Calculated properties

a free-standing (111) film of 3 cation layers cut from cubic (Fm-3m) ZrO2, bare, held to its symmetry by r2SCAN+rVV10 (remark: not checked against measurements; keeps its phase only while its symmetry is held; the k-mesh can miss a band edge) -> E_vac − E_CBM(bulk) averaged over both faces 3.26 eV
unsupported 5-cation-layer (111) slab cleaved from ferroelectric o-HfO2 (Pca21), polar c axis, 1 O replaced by N on the positive surface and as many H⁺ adsorbed on the negative surface per 45 Å² cell by r2SCAN+rVV10 (remark: not checked against measurements; sensitive to the arrangement of H; the k-mesh can miss a band edge) -> χ (bulk CBM, P⁺ surface) 1.91 eV, depth of the bulk conduction band minimum below the vacuum level of the negative polar face 1.53 eV